{"compound": "bare Ru(0001)", "system": "band of the W-F stretch of F bonded to Ru and W (the higher in wavenumber of 2 such; one mode per cell) at the reacting site before the step WF5* → WF4* + F* (earlier: WF6 dissociates at its bond to F), 1.0 nm² cell", "method": "DFT-PBEsol", "remark": "not checked against measurements", "IR intensity per cell with the field normal to the surface [km/mol]": 0.0}